First-principles data

* YAl3N4 (Cm), Ni interstitial (Ni(i)): r²SCAN with HSE06 band edges (remark: further charges may be stable) transition level above valence band (+3/+2) 0.39 eV, transition level below conduction band (+3/+2) 3.32 eV, transition level above valence band (+2/+1) 1.25 eV, transition level below conduction band (+2/+1) 2.46 eV, transition level above valence band (+1/0) 1.73 eV, transition level below conduction band (+1/0) 1.98 eV
* LaMnCoSi2(0 0 1) surface (I-4m2), top layer half a plane of La, then Si: DFT (r2SCAN) tensile surface stress averaged over directions 0.8 N/m
* Ba2CaF6 (Immm), vacancy on the F sublattice (V(F)), Wyckoff position 4h (0, 0.28, 0.5): r²SCAN with HSE06 band edges (remark: further charges may be stable) zero phonon line (hole capture at charge 0) 7.36 eV, relaxation energy (hole capture at charge 0) 1.57 eV, mean phonon energy (hole capture at charge 0) 33 meV, lower bound on the Huang Rhys factor (hole capture at charge 0) 47.0, classical barrier to nonradiative capture (hole capture at charge 0) 5.33 eV, emission peak if radiative (hole capture at charge 0) 5.79 eV
* Mg2ScTaO6(11-20) surface (R3), top layer O, then 2 O, from the bulk band edges: hybrid DFT (HSE06) ionization energy 8.06 eV
* Mg3MoN4 (Pmn2_1), substitutional Fe on the Mg site (Fe(Mg)), on the 4b lattice site at 0.25, 0.33, 0.5: hybrid DFT (HSE06) transition level above valence band (+1/0) 2.20 eV, transition level below conduction band (+1/0) 2.06 eV, transition level above valence band (0/-1) 4.18 eV, transition level below conduction band (0/-1) 0.07 eV
* Fe3Co(1 0 1) surface (I4/mmm), top layer Fe, then Co, Fe and Co: DFT (r2SCAN) work function 4.33 eV
* GdRu2SiC (Cmcm): DFT (r2SCAN) net moment 0.00 μB/atom
* KBOF2 (P2_1/c), F-on-O antisite (F(O)), lattice site 4e (0.2, 0.14, 0.3), growth environment where the defect forms most readily: r²SCAN with HSE06 band edges formation energy with Fermi level at valence band top (charge +1) -3.10 eV, formation energy with Fermi level at valence band top (charge 0) 2.90 eV, formation energy with Fermi level at valence band top (charge -1) 8.43 eV
* calcium nitride bromide (Ca2NBr) (R-3m), (0001) surface, top layer half a plane of Br, then Ca: DFT (r2SCAN) calculated gap at face 2.44 eV
* Mn2Fe3Ga3(1 0 0) surface (Pmmm), top layer FeGa3, then Mn2Fe2: DFT (r2SCAN) work function 4.54 eV
* Sr2SnGe (P21/m), (001) surface, ending in Sr over Sn: DFT (r2SCAN) surface energy 0.81 J/m2
* V0.375Ti0.625O2 (Pmma), substitutionally disordered alloy: r²SCAN+U (remark: The cell didn't keep the structure that is given, since the atoms of one kind of site moved 0.10 Å together, so its values are those of a distorted form) mean sizes of spin moments in atomic spheres (V) 0.80 μB
* BaB2Se4 (Cc), substitutional K on the Ba site (K(Ba)): r²SCAN+rVV10 with HSE06 band edges (remark: further charges may be stable) zero phonon line (electron capture at charge 0) 2.36 eV, relaxation energy (electron capture at charge 0) 0.58 eV, mean phonon energy (electron capture at charge 0) 36 meV, lower bound on the Huang Rhys factor (electron capture at charge 0) 16.2, classical barrier to nonradiative capture (electron capture at charge 0) 1.38 eV, emission peak if radiative (electron capture at charge 0) 1.78 eV
* TaMn2B4 (Immm), (112) surface, ending in B over MnB: DFT (r2SCAN) moment within spheres of topmost atoms (Mn) 3.00 μB
* BaAgSeF (P4/nmm), interstitial F, in the growth that favours it most: r²SCAN with HSE06 band edges formation energy with Fermi level in mid gap 1.52 eV
* BaAu2InSn(0 0 1) surface (P4/nmm), top layer half a plane of Ba, then In: DFT (r2SCAN) work function 2.17 eV
* TiRh(1 0 1) surface (P4/mmm), top layer TiRh, then TiRh: DFT (r2SCAN) work function 4.26 eV
* boron monoarsenide (BAs), Pd diffusing interstitially, zinc-blende, neutral: CCSD(T) embedded in RPA+ (remark: The region's orbitals weren't clearly set apart from the rest in both structures, so the two regions may not be alike; this method missed its lab check) migration barrier (in all three dimensions) 0.94 eV
* Ga4SbAs3(1 0 0) surface (P-43m), top layer half a plane of SbAs, then 2 Ga: r²SCAN+rVV10 surface energy 0.99 J/m2
* Ba0.257Ca0.743F2 (Fm-3m), random alloy: DFT (r2SCAN) mean nearest neighbour distances (Ba–F) 2.60 Å, mean nearest neighbour distances (Ca–F) 2.40 Å
* EuAu2Si2(0 0 1) surface (I4/mmm), top layer half a plane of Au, then Si: DFT (r2SCAN) outer atoms move out from slab middle (Au) -0.40 Å
* Zn2InGa2(1 0 1) surface (I4/mmm), top layer In, then Ga: DFT (r2SCAN) work function 4.23 eV
* barium tungsten oxide (BaWO4) (P2_1/c), substitutional K on the Ba site (K(Ba)), lattice site 4e (0.5, 0.56, 0.85), growth environment where the defect forms most readily: r²SCAN with HSE06 band edges formation energy with Fermi level at valence band top (charge +1) 0.62 eV, formation energy with Fermi level at valence band top (charge 0) 1.51 eV, formation energy with Fermi level at valence band top (charge -1) 2.67 eV
* Co(C4H6N8)(N3)2(0 1 0) surface (P-1), top layer 2 N, then CH2N (out of CH2N4) and N, from the bulk band edges: r²SCAN+rVV10 ionization energy 5.26 eV
* Bi2O2Se (C2/c), F on O's site, in the growth that favours it most: r²SCAN+rVV10 with HSE06 band edges formation energy with Fermi level in mid gap -0.19 eV
* α-quartz silicon(IV) oxide (P3_221), substitutional Mg on the Si site adjacent to a Cu interstitial (Mg(Si)–Cu(i)): hybrid DFT (HSE06) (remark: Mg_Si–Cu_i(+1) can rearrange into a lower defect; Mg_Si–Cu_i can rearrange into a lower defect) transition level above valence band (+2/+1) 0.37 eV, transition level below conduction band (+2/+1) 7.41 eV
* 4H-SiC (P63mc), Mg on Si's site next to Ti on Si's site: hybrid DFT (HSE06) (remark: another spin is within 0.1 eV) net spin moment (charge +1) 3 μB, net spin moment (charge 0) 2 μB
* Dy2O3 (Ia-3), B on Dy's site, site 8a at 0 0 0: hybrid DFT (HSE06) emission width at 300 K (electron capture at charge +1) 0.67 eV
* smithsonite (zinc(II) carbonate), (01-18) surface, top layer O, then ZnCO: DFT (r2SCAN) surface energy 0.71 J/m2
* Cd2TeSe(11-20) surface (R3m), top layer Cd2TeSe, then Cd2TeSe: r²SCAN+rVV10 outer atoms move out from slab middle (Te) 0.44 Å, outer atoms move out from slab middle (Se) -0.04 Å
* MgCd4S5 (I-4), neutral vacancy on the S sublattice (V(S)), S-rich chemical potential, lattice site 2c, frac. coords. [0, 0.5, 0.25]: r²SCAN+rVV10 unrelaxed formation energy 3.75 eV, change of net moment 0.0 μB
* Ba5Nb2Ta2O15 (P-3m1), substitutionally disordered alloy: DFT (r2SCAN) volume 14.4 Å³/atom